Calculated properties

La2Pr2O4Se3 in Amm2 by DFT-HSE06 (remark: 4f levels left out) → theoretical band gap 2.38 eV
AcSBr in R-3m by DFT-r2SCAN → theoretical band gap 3.66 eV
Ba2CuFeO5 in P4/mmm by r²SCAN+U → theoretical band gap 0.36 eV
LiBiO3 in R-3 by DFT-r2SCAN → theoretical band gap 1.74 eV [measured: LiBiO3 (Pccn): optical gap 1.8 eV (diffuse reflectance)]
BaScInSe4 in Pnma by DFT-HSE06 → theoretical band gap 2.14 eV
Ca2SiO4 in P21/c by DD-r²SCANH → theoretical band gap 8.11 eV
Hg2Br2ClF in Cm by DFT-HSE06 → theoretical band gap 3.05 eV
LiNbB2O6 in P21 by DFT-r2SCAN → theoretical band gap 3.91 eV
Li3La2P3 in R-3m by r²SCAN+rVV10 → theoretical band gap 0.46 eV
K2PtAs2 in Cmcm by DFT-HSE06 → theoretical band gap 0.97 eV
LuSF in P-3m1 by DFT-r2SCAN → theoretical band gap 2.80 eV
ThOBr2 in R3m by r²SCAN+rVV10 → theoretical band gap 3.40 eV
In3Hf4N3 in R-3m by DFT-r2SCAN → theoretical band gap 0.00 eV
ZnSbO2Br in P4mm by r²SCAN+D4 → theoretical band gap 2.42 eV
MgSc2O4 in Fd-3m by DFT-r2SCAN → theoretical band gap 4.46 eV
Pd2Pt7Te8 in R3m by r²SCAN+rVV10 → theoretical band gap 0.00 eV
BeWO4 in F-43m by DFT-PBEsol → theoretical band gap 4.72 eV
InGe2TaO8 in C2/c by DFT-HSE06 → theoretical band gap 5.06 eV
Ti5(CN2)N5 in Pmmm by DFT-r2SCAN → theoretical band gap 0.00 eV
ilmenite-type CdGeO3 by DFT-HSE06 → theoretical band gap 3.43 eV
PbO2 in P-3m1 by DFT-r2SCAN → theoretical band gap 0.80 eV [measured: PbO2 (β, P42/mnm): optical gap 1.7 eV]
Be3Ga7AlI16 in P1 by DFT-HSE06 → theoretical band gap 2.87 eV
SrAl2S4 in I-42d by DFT-r2SCAN → theoretical band gap 2.54 eV
KLuSnO4 in Pmc21 by r²SCAN+rVV10 → theoretical band gap 2.90 eV